Relaxed structures from a DFT study of interstitial Be at the Sb core of the 90° Shockley partial in GaSb (F-43m)

They can include metastable forms and reference structures, such as a clean host or a free molecule. Learned potentials proposed many of the starting structures, and made any amorphous part.

The defect in the dipole's cell (BeGa288Sb288, charge +2), relaxed in r2SCAN:
577
Lattice="21.2393 -21.3152 0.0118 23.7565 21.3152 -0.032 0 0 17.3492" pbc="T T T"
Sb 22.132 -18.208 0.016
Ga 24.608 -17.309 0.013
Sb 24.496 -14.654 0.009
Sb 16.985 -14.636 0.012
Ga 19.498 -13.747 0.013
Ga 26.962 -13.721 0.002
Sb 11.885 -11.097 0.02
Sb 19.45 -11.087 0.01
Sb 26.923 -11.08 0
Ga 21.961 -10.207 0.006
Sb 29.424 -7.568 -0.003
Sb 21.984 -7.548 0.008
Ga 24.49 -6.66 0.004
Ga 31.914 -6.71 0.019
Ga 9.305 -6.62 0.017
Ga 16.985 -6.647 0.001
Sb 31.962 -4.056 0.026
Sb 9.216 -3.957 0.018
Sb 17.102 -3.986 -0.005
Sb 24.6 -3.999 0.004
Ga 4.155 -3.104 0.018
Ga 19.65 -3.109 0.002
Ga 27.107 -3.106 0
Sb 19.999 -0.461 0.003
Ga 1.239 0.449 0.038
Ga 22.507 0.459 -0.011
Sb 22.836 3.105 -0.001
Sb 38.362 3.059 0.006
Sb 15.513 3.233 -0.001
Ga 25.354 4.017 0.005
Ga 40.865 4.022 -0.011
Ga 17.987 4.058 0.001
Sb 33.103 6.595 0.012
Sb 18.061 6.69 0.004
Sb 25.486 6.672 -0.001
Ga 35.636 7.525 -0.004
Ga 20.543 7.567 -0.003
Ga 28.002 7.559 0.009
Sb 20.572 10.212 0.002
Sb 28.057 10.218 -0.001
Ga 15.604 11.055 0.017
Ga 23.056 11.111 -0.007
Ga 30.574 11.101 0.014
Sb 23.025 13.765 -0.009
Sb 30.557 13.768 -0.005
Ga 18.059 14.566 -0.015
Ga 25.516 14.658 -0.011
Sb 25.415 17.314 -0.018
Ga 20.415 18.181 -0.015
Sb 3.779 -0.449 0.099
Ga 8.603 0.427 0.078
Ga 33.009 3.904 0.066
Sb 15.58 13.698 0.054
Ga 34.461 -3.278 0.199
Ga 14.945 0.674 0.341
Sb 34.999 -0.72 0.79
Ga 12.657 0.661 1.34
Sb 37.651 -0.669 1.948
Sb 13.229 -3.862 2.003
Sb 11.877 3.152 2.023
Sb 30.627 -11.103 2.145
Ga 13.177 -6.549 2.094
Ga 15.856 -3.046 2.143
Sb 31.093 -0.501 2.134
Ga 26.253 0.463 2.107
Ga 42.527 0.473 2.146
Ga 7.037 4.052 2.121
Ga 14.285 4.147 2.131
Ga 9.419 7.585 2.096
Ga 24.129 18.194 2.149
Sb 18.397 -18.192 2.18
Ga 20.89 -17.291 2.182
Sb 20.761 -14.64 2.177
Sb 28.193 -14.625 2.153
Ga 15.67 -13.789 2.179
Ga 23.255 -13.756 2.173
Sb 15.657 -11.104 2.171
Sb 23.206 -11.101 2.171
Ga 33.125 -10.293 2.159
Ga 10.625 -10.161 2.192
Ga 18.183 -10.206 2.18
Ga 25.694 -10.207 2.172
Sb 33.113 -7.665 2.166
Sb 25.713 -7.554 2.171
Sb 10.637 -7.466 2.179
Sb 18.213 -7.535 2.187
Ga 20.741 -6.659 2.178
Ga 28.206 -6.679 2.163
Sb 5.461 -3.971 2.196
Sb 20.859 -3.996 2.185
Sb 28.295 -4.021 2.166
Ga 38.019 -3.287 2.174
Ga 30.786 -3.161 2.194
Ga 23.383 -3.096 2.17
Ga 7.968 -3.023 2.23
Sb 16.407 -0.431 2.244
Sb 23.71 -0.445 2.155
Ga 18.896 0.448 2.204
Sb 4.602 3.098 2.17
Sb 19.138 3.104 2.172
Sb 26.617 3.108 2.155
Ga 36.944 3.87 2.161
Ga 21.63 4.004 2.171
Ga 29.178 3.985 2.175
Sb 36.892 6.573 2.156
Sb 21.755 6.658 2.167
Sb 29.285 6.652 2.163
Sb 14.349 6.757 2.168
Ga 31.832 7.501 2.2
Ga 16.84 7.566 2.171
Ga 24.249 7.567 2.168
Sb 16.85 10.201 2.182
Sb 24.299 10.224 2.166
Sb 31.871 10.196 2.172
Ga 19.328 11.085 2.17
Ga 26.802 11.121 2.165
Sb 19.293 13.731 2.17
Sb 26.788 13.781 2.161
Ga 21.766 14.635 2.16
Ga 29.297 14.68 2.168
Sb 21.66 17.287 2.151
Sb 23.784 20.852 2.162
Ga 35.59 -6.832 2.276
Ga 5.09 0.455 2.251
Sb 34.288 3.011 2.269
Sb 35.574 -4.201 2.377
Sb 7.68 -0.361 2.415
Ga 33.527 0.46 2.637
Sb 12.667 -0.382 3.87
Ga 12.08 -2.977 4.226
Ga 29.855 0.447 4.249
Ga 38.679 0.454 4.214
Ga 10.675 4.103 4.222
Sb 22.138 -18.204 4.349
Sb 24.488 -14.657 4.342
Sb 16.98 -14.648 4.341
Ga 19.494 -13.759 4.343
Ga 26.966 -13.77 4.336
Sb 19.453 -11.1 4.341
Sb 26.909 -11.124 4.335
Ga 29.39 -10.258 4.319
Ga 14.4 -10.155 4.328
Ga 21.962 -10.217 4.339
Sb 21.989 -7.558 4.339
Sb 29.379 -7.624 4.33
Sb 14.413 -7.464 4.302
Ga 31.878 -6.856 4.333
Ga 24.489 -6.661 4.336
Sb 31.88 -4.237 4.331
Sb 24.601 -4.004 4.332
Ga 19.616 -3.085 4.349
Ga 27.102 -3.111 4.329
Sb 27.37 -0.456 4.307
Sb 41.244 -0.466 4.252
Ga 1.259 0.459 4.329
Sb 15.431 3.1 4.277
Sb 22.855 3.105 4.334
Sb 38.324 3.095 4.315
Sb 8.209 3.224 4.324
Ga 17.913 3.988 4.332
Ga 25.376 4.013 4.324
Ga 40.853 4.01 4.306
Sb 18.028 6.642 4.338
Sb 10.657 6.732 4.25
Sb 25.506 6.675 4.328
Ga 20.515 7.534 4.333
Ga 35.632 7.517 4.331
Ga 13.127 7.597 4.335
Ga 28.025 7.572 4.326
Sb 13.118 10.22 4.34
Sb 20.557 10.185 4.333
Sb 28.084 10.24 4.327
Ga 23.04 11.094 4.333
Ga 30.61 11.137 4.334
Sb 23.013 13.749 4.33
Sb 30.624 13.827 4.327
Ga 18.059 14.588 4.35
Ga 25.502 14.643 4.326
Sb 25.392 17.297 4.318
Ga 20.421 18.197 4.316
Ga 24.615 -17.305 4.351
Sb 11.886 -11.102 4.352
Ga 16.96 -6.607 4.353
Ga 9.39 -6.501 4.356
Sb 39.23 -4.08 4.367
Sb 17.044 -3.936 4.363
Sb 9.416 -3.792 4.359
Ga 4.122 -3.118 4.351
Sb 3.764 -0.46 4.352
Sb 19.98 -0.438 4.424
Ga 15.149 0.428 4.392
Ga 22.525 0.455 4.363
Sb 30.422 3.062 4.354
Ga 33.035 3.912 4.444
Sb 33.093 6.6 4.402
Ga 15.618 11.027 4.366
Sb 15.607 13.655 4.408
Ga 34.29 -3.294 4.531
Ga 8.792 0.657 4.689
Sb 33.792 -0.701 5.071
Ga 11.073 0.647 5.695
Sb 31.14 -0.675 6.264
Sb 37.68 -0.506 6.44
Ga 42.509 0.457 6.423
Sb 11.819 3.137 6.371
Ga 9.431 7.57 6.439
Sb 18.375 -18.204 6.507
Ga 20.875 -17.305 6.515
Sb 20.75 -14.651 6.515
Sb 28.192 -14.616 6.52
Ga 23.247 -13.768 6.514
Ga 15.72 -13.734 6.507
Sb 15.682 -11.067 6.492
Sb 23.194 -11.113 6.512
Sb 30.632 -11.107 6.485
Ga 33.118 -10.257 6.521
Ga 10.625 -10.165 6.519
Ga 18.205 -10.194 6.507
Ga 25.683 -10.224 6.501
Sb 25.695 -7.574 6.506
Sb 33.109 -7.629 6.529
Sb 10.636 -7.472 6.522
Sb 18.232 -7.533 6.503
Ga 20.756 -6.658 6.506
Ga 28.187 -6.718 6.5
Ga 13.172 -6.553 6.492
Sb 28.245 -4.073 6.503
Sb 5.435 -4.005 6.509
Sb 20.873 -4 6.502
Sb 13.217 -3.863 6.482
Ga 30.731 -3.277 6.475
Ga 37.972 -3.174 6.509
Ga 7.929 -3.052 6.506
Ga 23.397 -3.102 6.502
Sb 23.74 -0.454 6.517
Ga 26.243 0.479 6.492
Sb 4.604 3.112 6.508
Sb 19.113 3.094 6.506
Sb 26.6 3.122 6.501
Ga 14.301 4.003 6.463
Ga 21.621 3.991 6.495
Ga 29.143 4.016 6.478
Ga 37.055 4.005 6.519
Ga 7.05 4.065 6.52
Sb 21.748 6.65 6.501
Sb 14.327 6.653 6.484
Sb 29.27 6.675 6.504
Sb 36.962 6.667 6.493
Ga 16.811 7.523 6.51
Ga 31.807 7.543 6.534
Ga 24.247 7.552 6.494
Sb 16.842 10.165 6.531
Sb 24.296 10.21 6.498
Sb 31.862 10.224 6.517
Ga 19.324 11.055 6.504
Ga 26.799 11.102 6.495
Sb 19.304 13.701 6.502
Sb 26.776 13.761 6.492
Ga 21.766 14.641 6.496
Ga 29.282 14.651 6.489
Sb 21.668 17.3 6.488
Ga 24.138 18.206 6.487
Sb 23.813 20.868 6.465
Ga 35.594 -6.806 6.577
Sb 35.572 -4.171 6.637
Ga 15.809 -3.006 6.555
Sb 7.34 -0.438 6.614
Ga 4.862 0.451 6.557
Ga 18.665 0.453 6.582
Sb 34.533 3.064 6.62
Sb 16.065 -0.347 6.739
Ga 35.252 0.498 6.913
Sb 11.073 -0.414 8.203
Ga 30.105 0.438 8.526
Sb 14.447 -7.515 8.639
Ga 11.715 -3.006 8.552
Sb 27.526 -0.463 8.598
Sb 41.402 -0.468 8.629
Ga 38.921 0.433 8.558
Sb 30.428 3.081 8.631
Ga 10.688 4.085 8.559
Sb 10.648 6.712 8.608
Ga 13.131 7.555 8.649
Sb 22.134 -18.208 8.684
Ga 24.61 -17.309 8.684
Sb 24.496 -14.653 8.682
Sb 16.99 -14.632 8.679
Ga 19.503 -13.745 8.686
Ga 26.962 -13.721 8.676
Sb 11.884 -11.092 8.693
Sb 19.452 -11.084 8.683
Sb 26.923 -11.079 8.674
Ga 14.413 -10.191 8.665
Ga 21.962 -10.206 8.681
Ga 29.414 -10.214 8.653
Sb 29.425 -7.567 8.669
Sb 21.984 -7.546 8.682
Ga 24.491 -6.66 8.677
Ga 31.916 -6.711 8.689
Ga 9.306 -6.62 8.691
Ga 16.986 -6.646 8.674
Sb 31.96 -4.056 8.684
Sb 39.221 -4.101 8.651
Sb 9.216 -3.957 8.694
Sb 17.102 -3.985 8.669
Sb 24.599 -3.999 8.677
Ga 4.156 -3.104 8.692
Ga 19.651 -3.108 8.675
Ga 27.106 -3.106 8.665
Sb 19.999 -0.46 8.676
Ga 1.24 0.449 8.71
Ga 22.508 0.458 8.656
Sb 8.272 3.105 8.659
Sb 22.836 3.105 8.67
Sb 38.38 3.064 8.658
Sb 15.512 3.233 8.674
Ga 33.003 3.915 8.67
Ga 25.352 4.019 8.66
Ga 40.881 4.027 8.66
Ga 17.987 4.058 8.675
Sb 33.102 6.606 8.703
Sb 18.061 6.69 8.68
Sb 25.485 6.673 8.671
Ga 35.639 7.531 8.655
Ga 20.543 7.566 8.671
Ga 28.001 7.56 8.667
Sb 13.124 10.184 8.659
Sb 20.573 10.211 8.676
Sb 28.056 10.219 8.671
Ga 15.608 11.043 8.698
Ga 23.057 11.111 8.666
Ga 30.573 11.103 8.681
Sb 15.588 13.682 8.735
Sb 23.026 13.765 8.664
Sb 30.557 13.77 8.67
Ga 18.059 14.571 8.66
Ga 25.517 14.658 8.662
Sb 25.417 17.314 8.656
Ga 20.417 18.181 8.657
Ga 34.458 -3.271 8.846
Sb 3.78 -0.449 8.774
Ga 8.603 0.427 8.753
Ga 14.945 0.674 9.015
Sb 35.031 -0.687 9.338
Ga 12.657 0.66 10.016
Sb 37.648 -0.647 10.608
Sb 13.229 -3.861 10.678
Sb 11.877 3.152 10.698
Sb 18.415 -18.191 10.846
Sb 28.194 -14.623 10.827
Ga 23.258 -13.755 10.848
Sb 15.661 -11.096 10.845
Sb 23.207 -11.101 10.845
Sb 30.628 -11.099 10.819
Ga 33.126 -10.288 10.836
Ga 25.696 -10.207 10.846
Sb 33.113 -7.656 10.841
Sb 25.712 -7.556 10.845
Ga 28.205 -6.683 10.835
Ga 13.178 -6.549 10.769
Sb 28.282 -4.026 10.837
Ga 38.029 -3.266 10.84
Ga 23.383 -3.097 10.843
Ga 15.857 -3.047 10.817
Sb 31.027 -0.516 10.809
Sb 23.707 -0.446 10.826
Ga 26.251 0.459 10.765
Ga 42.53 0.473 10.814
Sb 4.602 3.099 10.844
Sb 19.138 3.103 10.846
Sb 26.595 3.106 10.824
Ga 37.062 3.912 10.839
Ga 21.63 4.004 10.842
Ga 29.145 3.992 10.801
Ga 7.038 4.053 10.796
Ga 14.286 4.146 10.807
Sb 36.909 6.598 10.82
Sb 21.754 6.658 10.841
Sb 29.273 6.657 10.834
Sb 14.35 6.756 10.843
Ga 9.42 7.588 10.771
Ga 16.842 7.562 10.849
Ga 24.247 7.569 10.839
Sb 24.299 10.225 10.839
Ga 19.329 11.085 10.844
Ga 26.801 11.122 10.838
Sb 19.295 13.731 10.842
Sb 26.788 13.782 10.835
Ga 21.768 14.634 10.835
Ga 29.296 14.683 10.841
Sb 21.663 17.287 10.823
Ga 24.131 18.194 10.823
Sb 23.787 20.852 10.835
Ga 20.905 -17.289 10.853
Sb 20.765 -14.639 10.851
Ga 15.694 -13.779 10.852
Ga 10.626 -10.158 10.864
Ga 18.189 -10.202 10.855
Sb 10.637 -7.463 10.854
Sb 18.214 -7.532 10.861
Ga 35.591 -6.831 10.946
Ga 20.742 -6.658 10.852
Sb 5.461 -3.968 10.87
Sb 20.859 -3.995 10.859
Ga 30.777 -3.186 10.853
Ga 7.968 -3.022 10.905
Sb 16.407 -0.431 10.919
Ga 18.896 0.448 10.876
Ga 5.09 0.456 10.925
Ga 31.811 7.525 10.855
Sb 16.853 10.196 10.863
Sb 31.866 10.214 10.851
Sb 35.585 -4.189 11.017
Sb 34.35 3.019 10.965
Sb 7.679 -0.36 11.09
Ga 33.479 0.392 11.145
Sb 12.668 -0.382 12.545
Ga 12.081 -2.977 12.901
Sb 41.253 -0.468 12.923
Ga 29.822 0.431 12.939
Ga 38.687 0.451 12.883
Ga 10.674 4.105 12.896
Sb 10.657 6.733 12.925
Sb 22.142 -18.202 13.025
Ga 24.618 -17.302 13.026
Sb 24.491 -14.654 13.018
Sb 16.991 -14.644 13.017
Ga 19.504 -13.754 13.018
Ga 26.969 -13.765 13.011
Sb 11.885 -11.1 13.029
Sb 19.456 -11.096 13.017
Sb 26.915 -11.118 13.01
Ga 14.404 -10.156 13.005
Ga 21.965 -10.215 13.015
Ga 29.396 -10.248 12.995
Sb 21.988 -7.558 13.014
Sb 29.387 -7.611 13.005
Sb 14.413 -7.464 12.978
Ga 31.889 -6.839 13.012
Ga 24.49 -6.663 13.011
Ga 16.961 -6.608 13.028
Ga 9.39 -6.499 13.033
Sb 31.876 -4.206 13.012
Sb 39.232 -4.077 13.033
Sb 24.596 -4.007 13.008
Sb 17.044 -3.936 13.038
Sb 9.416 -3.79 13.034
Ga 4.121 -3.117 13.026
Ga 19.616 -3.086 13.024
Ga 27.098 -3.12 13.007
Sb 3.764 -0.459 13.027
Sb 27.339 -0.463 12.982
Ga 1.259 0.461 13.005
Ga 22.523 0.455 13.035
Sb 15.432 3.099 12.951
Sb 22.848 3.106 13.008
Sb 30.321 3.06 13.025
Sb 38.386 3.095 12.99
Sb 8.208 3.225 12.999
Ga 17.915 3.985 13.009
Ga 25.365 4.017 12.999
Ga 32.864 4.03 13.024
Ga 40.904 4.018 12.981
Sb 18.03 6.639 13.015
Sb 25.499 6.677 13.002
Ga 20.516 7.533 13.008
Ga 35.671 7.519 13.009
Ga 13.127 7.598 13.01
Ga 28.016 7.575 13.001
Sb 13.119 10.222 13.015
Sb 20.558 10.184 13.007
Sb 28.081 10.243 13.001
Ga 15.617 11.033 13.041
Ga 23.041 11.094 13.008
Ga 30.603 11.149 13.012
Sb 23.013 13.749 13.005
Sb 30.621 13.835 13.003
Ga 18.061 14.589 13.02
Ga 25.502 14.643 13.001
Sb 25.392 17.297 12.993
Ga 20.426 18.195 12.989
Sb 19.978 -0.439 13.098
Ga 15.15 0.428 13.067
Sb 33.093 6.667 13.077
Sb 15.606 13.664 13.082
Ga 34.303 -3.308 13.163
Be 33.942 1.824 13.182
Ga 8.792 0.659 13.364
Sb 33.753 -0.633 13.839
Ga 11.073 0.648 14.369
Sb 31.083 -0.648 14.985
Sb 11.819 3.138 15.045
Sb 37.712 -0.52 15.114
Ga 42.509 0.456 15.103
Ga 14.302 4.003 15.136
Ga 9.432 7.573 15.114
Sb 23.813 20.867 15.14
Sb 18.385 -18.205 15.194
Ga 20.882 -17.304 15.195
Sb 20.752 -14.65 15.193
Sb 28.193 -14.614 15.196
Ga 23.249 -13.767 15.19
Ga 15.726 -13.738 15.185
Sb 15.682 -11.07 15.169
Sb 23.196 -11.111 15.187
Sb 30.634 -11.103 15.161
Ga 33.119 -10.253 15.194
Ga 10.625 -10.165 15.2
Ga 18.206 -10.195 15.183
Ga 25.685 -10.222 15.177
Sb 25.697 -7.572 15.182
Sb 33.109 -7.622 15.206
Sb 10.636 -7.471 15.197
Sb 18.231 -7.535 15.178
Ga 35.587 -6.779 15.241
Ga 20.755 -6.659 15.181
Ga 28.19 -6.714 15.178
Ga 13.173 -6.553 15.168
Sb 28.246 -4.068 15.183
Sb 5.434 -4.004 15.185
Sb 20.872 -4.001 15.177
Sb 13.217 -3.863 15.157
Ga 30.735 -3.268 15.173
Ga 37.989 -3.183 15.186
Ga 7.928 -3.05 15.182
Ga 23.396 -3.103 15.179
Ga 15.81 -3.006 15.23
Sb 23.73 -0.454 15.193
Ga 4.862 0.452 15.233
Ga 26.231 0.48 15.177
Sb 4.603 3.113 15.186
Sb 19.114 3.092 15.182
Sb 26.579 3.122 15.179
Ga 21.621 3.991 15.174
Ga 29.114 4.027 15.198
Ga 37.115 3.999 15.172
Ga 7.049 4.066 15.196
Sb 21.747 6.65 15.176
Sb 14.328 6.652 15.157
Sb 29.258 6.682 15.181
Sb 36.967 6.659 15.18
Ga 16.811 7.525 15.184
Ga 24.246 7.552 15.173
Ga 31.789 7.557 15.239
Sb 16.841 10.168 15.205
Sb 24.295 10.21 15.174
Sb 31.858 10.233 15.189
Ga 19.324 11.056 15.177
Ga 26.798 11.102 15.173
Sb 19.303 13.701 15.174
Sb 26.775 13.761 15.168
Ga 21.766 14.641 15.171
Ga 29.281 14.653 15.166
Sb 21.666 17.299 15.165
Ga 24.138 18.206 15.162
Sb 35.568 -4.129 15.31
Sb 7.34 -0.436 15.288
Ga 18.666 0.452 15.258
Sb 34.592 3.003 15.308
Sb 16.066 -0.347 15.414
Ga 35.318 0.433 15.747
Sb 11.073 -0.415 16.877
Ga 11.714 -3.006 17.227
Ga 38.919 0.431 17.249
Ga 10.689 4.085 17.232
Ga 14.412 -10.193 17.342
Ga 29.414 -10.215 17.33
Sb 14.446 -7.517 17.314
Sb 39.221 -4.11 17.334
Sb 27.512 -0.461 17.281
Sb 41.401 -0.468 17.309
Ga 30.078 0.456 17.263
Sb 8.272 3.105 17.334
Sb 30.425 3.09 17.318
Sb 10.649 6.712 17.282
Ga 13.132 7.554 17.321
Sb 13.125 10.183 17.331
